Formula, Symmetry, System, Method, Remark, E_vac − E_F [eV]
(001) Al7Ag4 surface, "C2/m, monoclinic", 13.1 Å film, r2SCAN, -, 4.34
Ni3Si4, C2/m, "(001) surface, 13.5 Å film", HSE06, -, 4.49
Ba3Zn2Ge4, -, "(110) film, about 8 Å thick (on the ordered crystal's own axes), with Hg for the outermost Zn", HSE06, -, 3.01
(110) PdPt3Hf2 surface, "P4mm, tetragonal", 9.7 Å film, PBEsol, -, 4.52
(001) Sc3Te4 surface, "C2/m, monoclinic", 18.8 Å film, HSE06, -, 4.52
(010) Ni6Pt5Mn surface, "Cmmm, orthorhombic", 16.8 Å film, r2SCAN, doubtful, 5.13
(110) WTa3HfC5 surface, "I4mm, tetragonal", 4.5 Å film, HSE12s, -, 3.29
RuIr4, I4/m, "(110) surface, 4.3 Å film", SCAN+rVV10, -, 5.23
(110) Pd3FeTi4 surface, "P4/mmm, tetragonal", 8.0 Å film, r2SCAN, -, 4.12
(101) ZnSr2Ba2 surface, "I4/mmm, tetragonal", 12.1 Å film, r²SCAN+SOC, -, 2.39
(10-10) ordered Ba0.5Sr0.5 surface, "P-3m1, trigonal", 7.4 Å film, WC, -, 2.40
(11-20) Cu2NiCo4 surface, "R3m, rhombohedral", 4.9 Å film, PBEsol, -, 4.54